Calculated properties

the reaction CHNH* → CNH* + H* on N/Ti-terminated TiN(100) by r2SCAN+rVV10//rev-vdW-DF2 (remark: not checked against measurements) -> energy of reaction with all species adsorbed separately 1.14 eV
bare Ru(0001), reaction [C4H7O]* + Hf(MeCp)2Me(OMe) → Me* + [C4H7O]Hf(MeCp)2(OMe)* (Hf(MeCp)2Me(OMe) = methoxo(methyl)bis(methylcyclopentadienyl)hafnium) at a full inhibitor layer of butanal (bound by butanal → C4H7O* + ½ H2; 3.8 per nm²), 1.57 nm² cell by rev-vdW-DF2//r2SCAN+rVV10 (remark: not checked against measurements; a product has no bond to the surface, and might desorb) -> energy of the adsorbed products relative to the separated reactants -0.83 eV
the reaction MoO2F* → MoO2* + F* on Mo(111) by rev-vdW-DF2 (remark: this method puts whole depositions too far uphill) -> energy of reaction with all species adsorbed separately 0.22 eV
amorphous SiO₂ surface with a Si-CH₃ density of 4.1 nm⁻², reaction Ru(tmm)(CO)3 → RuC7H6O3(CH3)* (in which the surface's Si-C bond parts, with what it took from the surface in brackets; Ru(tmm)(CO)3 = tricarbonyl(trimethylenemethane)ruthenium), slab cell with a surface area of 1.45 nm² by ωB97M-V//r2SCAN+rVV10 (remark: not checked against measurements; may include the release of crowding strain; one patch of a glass that a learned potential made; the slab may have a lower form) -> energy of the adsorbed products relative to the separated reactants 0.20 eV
amorphous SiOₓ with x = 1.5 (modelled as Si44O66), reaction Si-O + H2O → Si-OH + H-O of one molecule with one Si-O bond, lowest found in a search over such bonds by PBE0-D3(BJ) on r2SCAN+rVV10 geometries (remark: the same calculation in r2SCAN+rVV10 missed its lab check on reaction energies; the glass is a bond-switching model) -> Δ_rE relative to the infinitely separated molecule and glass, negative if exoergic -0.34 eV
reaction W(N(CH3)2)2* + H* → W(N(CH3)2)* + HN(CH3)2* on W(110) by r2SCAN+rVV10//rev-vdW-DF2 (remark: this method puts whole depositions too far uphill) -> energy of reaction with all species adsorbed separately 1.80 eV
scission of surface-bound CH₃OH into surface-bound CH₃ and OH on Ir(211) by optB88-vdW//rev-vdW-DF2 (remark: not checked against measurements) -> energy of reaction with all species adsorbed separately -1.12 eV
surface reaction CH₂NH₂_ads → CH₂_ads + NH₂_ads on Al₃Ti(110), Al termination by r2SCAN+rVV10//rev-vdW-DF2 (remark: not checked against measurements) -> energy of reaction with all species adsorbed separately -0.85 eV